First-principles data

Compound & Space group & System & Method & Remark & Result \\
\hline
Y5ScN6 & C2/m & neutral N vacancy & r²SCAN & - & total magnetic moment change ΔM upon vacancy formation 0.00 μB \\
BaGa3LaO7 & Cmm2 & - & r²SCAN & - & magnetization M 0.00 μB/atom \\
Bi5La8Sn & I-4 & - & r²SCAN & - & incompressibility 51 GPa \\
Mn16O31Sb & Cm & - & r²SCAN+U & the magnetic order is undecided & site magnetic moment (max.) 3.20 μB; magnetic polarization J 1.29 T; absolute DOS spin polarization at EF 100 % \\